Calculations on the (001) surface of TaRh2 [Pnma] (16.5 Å film) with r2SCAN+SOC yield a DOS near E_F (about ±0.2 eV) of 0.495 states/eV per atom. Calculations on NiPt2Co2Fe5 [P4mm, #99] with DFT (PBEsol) yield a DOS near E_F (about ±0.2 eV) of 0.814 states/eV per atom, a near-E_F spin polarization of -56.02 %, an arithmetic mean of the Voigt and Reuss shear moduli of 97.38 GPa, a Young's modulus (Voigt–Reuss–Hill average) of 254.6 GPa, an elastic stiffness c11 of 358.2 GPa and an elastic stiffness c12 of 111.7 GPa. With DFT (PBEsol), we obtain for the (101) surface of Y2ScCu3 [P4/mmm] (12.7 Å film) a DOS near E_F (about ±0.2 eV) of 0.708 states/eV per atom. Calculations on a film, in (10-10) orientation, of Al3NiTi2 (thickness: approx. 9 Å, indexing: ordered cell) with DFT (PBEsol) yield a DOS near E_F (about ±0.2 eV) of 1.046 states/eV per atom, a near-E_F spin polarization of -2.91 % and a largest on-site spin moment of 0.482 Bohr magnetons. Calculations on a Ga2Zn2Y(100) slab [P4/nmm, #129] (slab thickness = 4.1 Å) with HSE12s (remark: doubtful) yield a DOS near E_F (about ±0.2 eV) of 0.352 states/eV per atom. With r2SCAN+SOC, we obtain for SnNi6Te2 [I4mm, #107] a DOS near E_F (about ±0.2 eV) of 0.603 states/eV per atom. Calculations on CuWTa2 [P4/mmm, #123] with DFT (PBEsol) yield a DOS near E_F (about ±0.2 eV) of 0.860 states/eV per atom, a ⟨v_F⟩ of 3.180 10⁵ m/s, an arithmetic mean of the Voigt and Reuss shear moduli of 71.86 GPa, a Young's modulus (Voigt–Reuss–Hill average) of 194.8 GPa, an elastic stiffness c11 of 323.1 GPa and an elastic stiffness c12 of 207.2 GPa. With DFT (PBEsol), we obtain for an orthorhombic cobalt diselenide(010) slab (slab thickness = 17.2 Å) a DOS near E_F (about ±0.2 eV) of 0.554 states/eV per atom.